Computed values

Formula; Space group; System; Method; Remark; Substitutional energy [eV]
Al3 In4 Sb7; Imm2, no. 44; Cd-on-In substitution (site 2 of 2), 1 in 8; r2SCAN; -; 0.68
beta-Ti3Au; -; Pb-on-Ti substitution, 1 in 24; rev-vdW-DF2; doubtful: it includes the strain energy of another functional's geometry; 1.79
Sc4SiS3; I4/mmm; P substituting for S (site 1 of 2), 1 in 12; r2SCAN; -; 0.85
K1 La1 S2; R-3m, no. 166; Ti-on-La substitution, 1 in 7; r²SCAN+rVV10; -; 3.19